Simulation summary

When the Sn-vacancy pair (Sn_Ga–V_Ga) in wurtzite GaN (spin-3/2 center with charge +1, near-Cs symmetry) is calculated with PBEsol on HSE06 geometries (remark: the ground state is unsure), the combined contribution of all gallium atoms to the net spin magnetisation is 0.02 electrons, the combined contribution of all nitrogen atoms to the net spin magnetisation is 2.98 electrons and the combined contribution of all tin atoms to the net spin magnetisation is 0.00 electrons.
When the O-vacancy pair (O_P–V_Ga) in cubic GaP (0 charge state, spin-1, near-C_3v symmetry) is calculated with r²SCAN on HSE06 geometries, the combined contribution of all gallium atoms to the net spin magnetisation is 0.16 electrons, the combined contribution of all oxygen atoms to the net spin magnetisation is 0.00 electrons and the combined contribution of all phosphorus atoms to the net spin magnetisation is 1.84 electrons.
We ran r²SCAN on HSE06 geometries on S on O's site next to S on O's site in β-Ga2O3 (C2/m) (charge +1, spin 1/2, on the O site with 3 Ga at a mean 1.91 Å and the O site with 3 Ga at a mean 1.91 Å, about Ci symmetry) (remark: this charge is never the stable one) and found that its combined contribution of all gallium atoms to the net spin magnetisation is 0.10 electrons, its combined contribution of all oxygen atoms to the net spin magnetisation is 0.18 electrons and its combined contribution of all sulfur atoms to the net spin magnetisation is 0.73 electrons.